We ran r²SCAN on CsBeAsO4 (Pna21) and found that its ΔE(VB1–VB2) is 0.00 eV. When C₈H₁₄Cl₂Cu₂N₄S₂ (P2₁/c) is calculated with r2SCAN+rVV10, the ΔE(VB1–VB2) is 0.00 eV. When Zn₅Se₄S (P3m1) is calculated with r²SCAN, the ΔE(VB1–VB2) is 0.00 eV. We ran r²SCAN on SnZn₂GeN₄ (I4̄) and found that its ΔE(VB1–VB2) is 0.00 eV.